Calculated properties

Calculations on an SnS-type monolayer of SnS at the transition state of uniform polarization reversal (doped by two symmetric gates, carriers at 300 K, atoms held fixed) with LDA (remark: not checked against measurements) yield an electronic free energy relative to its polar form with 10×10¹³ holes per cm² of -0.5 meV per 4-atom cell, an electronic free energy relative to its polar form with 3×10¹³ holes per cm² of -0.28 meV per 4-atom cell, an electronic free energy relative to its polar form with 1×10¹³ holes per cm² of 0.28 meV per 4-atom cell, an electronic free energy relative to its polar form with no carriers of 0.73 meV per 4-atom cell, an electronic free energy relative to its polar form with 1×10¹³ electrons per cm² of 0.9 meV per 4-atom cell and an electronic free energy relative to its polar form with 3×10¹³ electrons per cm² of 1.24 meV per 4-atom cell.